amorphous In-Ga-Zn oxide (In:Ga:Zn = 5:1:6), Zn atom (bonded to 4 O; 4.00 Å from the defect) at an O vacancy (charge 0; the missing O was bonded to 4 Zn; nearest metals Zn at 1.5 Å, Zn at 1.6 Å, Zn at 1.7 Å, Zn at 2.9 Å and Zn at 3.2 Å)
functional: r²SCAN
remark: not checked against measurements; a learned potential made the glass; with the core hole its sign may differ
initial-state Zn 1s binding-energy shift (relative to its element's mean in the defect-free film): 0.26 eV
initial-state Zn 1s binding-energy shift (relative to the same atom without the defect): 0.11 eV

amorphous InZnO_x (In/Zn = 1/5), Zn atom (bonded to 3 O; to 4 O without the defect; 2.28 Å from the defect) at an O vacancy holding one H (charge +1; as H on metal; the missing O was bonded to 1 In and 3 Zn; nearest metals In at 2.0 Å, Zn at 2.1 Å, Zn at 2.3 Å, Zn at 3.1 Å and Zn at 3.2 Å)
functional: r²SCAN
remark: not checked against measurements; a learned potential made the glass; without the cell's charged background, about 0.2 eV higher per unit of positive charge; with the core hole its sign may differ
initial-state Zn 1s binding-energy shift (relative to its element's mean in the defect-free film): 0.82 eV
initial-state Zn 1s binding-energy shift (relative to the same atom without the defect): 0.70 eV